Calculated properties

Within PET-OMat-S (machine-learned potential), a Te substitutional on Br (5-fold site) in CsBeBr$_3$ (No. 12) (1 in every 24 substituted) is found to have an energy of substitution of 2.76 eV.